First-principles data

formula	symmetry	case	method	remark	ΔE_f [eV/atom]
ordered Mg₀.₄Cd₀.₆S₀.₈Te₀.₂	R3m	-	LAK	doubtful: it includes the strain energy of another functional's geometry	-1.06
AgInSn	F-43m	-	RPA@r²SCAN	-	0.04
K₂MgPbI₆	Fm3̄m	-	DFT (r2SCAN)	-	-1.32
Pt₇Ge₃Si	P6̄m2	-	DFT (r2SCAN)	doubtful: it relaxed to a cell whose proportions differ from the given one's by over 8%	-0.30
ordered Ga₀.₆₂₅Al₀.₃₇₅As	R3m	R3m order with 12% unlike pairs	SevenNet-l3i5 (machine-learned potential)	-	-0.41
ordered Ga₀.₈₇₅Al₀.₁₂₅As₀.₂₅Sb₀.₇₅	Pm	-	DFT-LDA	doubtful: it includes the strain energy of another functional's geometry	-0.16
WNb₂Ge₂Si₄	C2/m	-	PET-MAD-S 1.6 (machine-learned potential)	-	-0.29
La₃Pd₂Ge₂	Immm	-	DFT (PBEsol)	-	-0.84